First-principles data

HSE run on diamond (C), complex of a substitutional O dopant and a substitutional Ge dopant, charge +1, spin 1/2, about Cs symmetry finished: total spin population on the C atoms = 0.90 electrons, total spin population on the Ge atoms = 0.01 electrons, total spin population on the O atoms = 0.09 electrons
HSE06 ΔSCF run on Si(001)–Si2N2O interface, Si atom (bonded to 3 N at 1.67 to 1.74 Å and 1 O at 1.87 Å; 1.9 Å from the defect's centre; 2.1 Å into the amorphous Si2N2O from the interface) at an N vacancy (charge +1; 2.7 Å into the amorphous Si2N2O from the interface) in a stack (remark: atoms' shifts narrowly missed their lab check; one small model of the interface; atoms move off their sites; the frozen core made Si's shifts 12% too large in test molecules; includes this model's interface dipole) finished: Si 2p XPS chemical shift from the mean binding energy inside the defect-free silicon = 3.76 eV